First-principles data

SrMgAu2Al2 [#164] was studied in PBEsol, where its lowest optical phonon at the zone centre (negative if imaginary) equals 61.68 cm⁻¹.
Within PBEsol, Y2Ru2Ga [#71] is found to have a lowest optical phonon at the zone centre (negative if imaginary) of 98.93 cm⁻¹.
GePb3C3Sn [#38] was studied in vdW-DF-cx, where its density of states within about 0.2 eV of the Fermi level equals 0.165 states/eV per atom.
Within MACE-MPA-0 (machine-learned potential), Rh2In3Sn [#42] is found to have a shear modulus (Hill average) of 40.06 GPa, a Young's modulus (Hill average) of 102.8 GPa, a highest zone-centre vibration of the computed cell of 175.6 cm⁻¹, an energy of mixing from RhSn2 and RhIn2 in the I4/mcm structure of 10.19 meV/atom, a Poisson's ratio (Hill average) of 0.283 and a longitudinal speed of sound in a polycrystal of 3.808 km/s.
CsKLiInCl6 [#156] was studied in PBEsol, where its mean electron effective mass equals 0.63 m_e.
Within r2SCAN, hexagonal lanthanum oxide [#164] is found to have a theoretical band gap of 4.23 eV. Measurements on it find a band gap of 5.7 eV.
BaSrMg2Si2 [#99] was studied in r2SCAN, where its volume equals 27.2 Å³/atom.
BaCuInSn [#160] (on the lattice of BaPdInSn) was studied in PBEsol, where its resistivity from phonons at 300 K (in the basal plane) equals 43.22 μΩ cm, its resistivity from phonons at 300 K (along c) equals 107.1 μΩ cm, its electron-phonon coupling constant λ equals 0.412 and its electrons' mean free path at 300 K equals 6.731 nm.
Within SevenNet-l3i5 (machine-learned potential), YRu2Ga2B [#123] is found to have a lowest optical phonon at the zone centre (negative if imaginary) of 47.64 cm⁻¹.
Within revPBE0, BaP [#187] is found to have a theoretical smallest direct gap of 1.988 eV.
CsRbLi2Te2 [#99] (on the lattice of CsRbLi2Se2) was studied in HSE06, where its theoretical band gap equals 2.96 eV.
RuRhPt2Al4 [P4mm] was studied in PBEsol (remark: without LO-TO splitting), where its highest zone-center phonon frequency equals 404 cm-1.